{"compound": "cubic boron phosphide", "system": "-4.5% equibiaxial strain in (111)", "method": "PBEsol", "mean electron mass [m_e]": 0.34, "experimental value": "unstrained BP (zincblende, F-43m): electron mass = 0.67 m_e (300 K)"}